{"compound": "Mo1 O9 Re2", "space_group": "#65", "method": "PET-OMAD-S (machine-learned potential)", "volume [Å³ per atom]": 14.6}
{"compound": "beta-elemental tin", "space_group": "#141", "method": "PET-OMAD-S (machine-learned potential)", "remark": "without LO-TO splitting", "highest Γ-point phonon frequency [cm⁻¹]": 130, "measured": "highest zone-centre phonon = 132.5 cm⁻¹ (β-Sn, Γ5 mode, neutron scattering)"}
{"compound": "HfZr2N3", "space_group": "P-3m1", "system": "+1.2% uniaxial strain along [11-20]", "method": "DFT (PBEsol)", "volume [Å³ per atom]": 11.7}
{"compound": "As3 Bi2 Ga3 In2", "space_group": "#160", "method": "PET-OMat-S (machine-learned potential)", "formation enthalpy [eV/atom]": -0.07}